First-principles data

compound & symmetry & system & method & remark & result & observed \\
\hline
Al6As5N & P31m & - & GGA-PBEsol & doubtful & mean clamped-ion dielectric constant 9.773; orientationally averaged refractive index in the long-wavelength limit 3.126 & - \\
rhodium aluminum sulfide RhAl3S6 & R-3, rhombohedral & +1.6% uniaxial strain along [0001], other dimensions held & GGA-PBEsol & doubtful & mean clamped-ion dielectric constant 11.41; orientationally averaged refractive index in the long-wavelength limit 3.378 & - \\
rubidium platinum oxide Rb2PtO2 & Immm, orthorhombic & - & EV93 & - & mean clamped-ion dielectric constant 4.233; orientationally averaged refractive index in the long-wavelength limit 2.057 & - \\
ordered FrRb2I0.5Br2.5 & C2/m, monoclinic & - & r²SCAN & - & mean clamped-ion dielectric constant 2.502; orientationally averaged refractive index in the long-wavelength limit 1.582 & - \\
ordered Mg0.25Cd0.25Zn0.5S & I-42m, tetragonal & +0.75% uniaxial strain along [110] & r²SCAN+D3(BJ) & - & mean clamped-ion dielectric constant 4.972; orientationally averaged refractive index in the long-wavelength limit 2.230 & - \\
ZnS & P3m1 & - & r²SCAN+D3(BJ) & - & mean clamped-ion dielectric constant 5.408; orientationally averaged refractive index in the long-wavelength limit 2.326; linear birefringence (e-ray index minus o-ray index) 0.011 & ZnS (phase not stated): electronic permittivity = 5.13 (square of refractive index), refractive index = 2.4 (approximate); ZnS (wurtzite, P63mc): size of the birefringence = 0.02 \\
BeCdSeTe & Pmm2 & - & SG4 & doubtful & mean clamped-ion dielectric constant 7.933; orientationally averaged refractive index in the long-wavelength limit 2.817 & - \\
cesium lithium aluminum chloride Cs2LiAlCl6 & Fm-3m, cubic & at 1.5 GPa & LDA & - & mean clamped-ion dielectric constant 3.204; orientationally averaged refractive index in the long-wavelength limit 1.790; linear birefringence (e-ray index minus o-ray index) 0.000 & - \\
sodium indium iodide NaIn2I3 & Immm, orthorhombic & -4.5% biaxial strain in the (010) plane & LDA & doubtful & mean clamped-ion dielectric constant 8.095; orientationally averaged refractive index in the long-wavelength limit 2.845 & - \\
sodium lithium zirconium oxide Na2Li2ZrO4 & C2/m, monoclinic & - & r²SCAN+D3(BJ)-ATM & - & mean clamped-ion dielectric constant 3.073; orientationally averaged refractive index in the long-wavelength limit 1.753 & - \\
Ga2SSe2 & I41md, tetragonal & - & GGA-PBEsol & - & mean clamped-ion dielectric constant 5.811; orientationally averaged refractive index in the long-wavelength limit 2.411; linear birefringence (e-ray index minus o-ray index) -0.075 & - \\
cesium bismuth oxide CsBiO2 & C2/c, monoclinic & - & r²SCAN+D3(BJ) & - & mean clamped-ion dielectric constant 3.709; orientationally averaged refractive index in the long-wavelength limit 1.926 & - \\
AlKSbH & R3m, rhombohedral & - & AK13 & - & mean clamped-ion dielectric constant 5.266; orientationally averaged refractive index in the long-wavelength limit 2.295 & - \\
Al5PAs3Sb & Imm2 & - & GGA-PBEsol & doubtful & mean clamped-ion dielectric constant 9.873; mean κ_lat (T = 300 K) 27.60 W/(m K); mean phonon thermal conductivity κ_ph at 300 K, excluding phonon-isotope scattering 27.80 W/(m K); orientationally averaged refractive index in the long-wavelength limit 3.142 & - \\
YAcRb2Te3S & Pm, monoclinic & - & r²SCAN & - & mean clamped-ion dielectric constant 5.115; orientationally averaged refractive index in the long-wavelength limit 2.262 & - \\
CdCaSi2N4 & I-4, tetragonal & - & PBEsol+U & - & mean clamped-ion dielectric constant 5.584; orientationally averaged refractive index in the long-wavelength limit 2.363; linear birefringence (e-ray index minus o-ray index) -0.053 & - \\